First-principles data

* AsBa₄S₃ [Pm3̄m, #221]: rMS-RPBEl volume 35 Å³/atom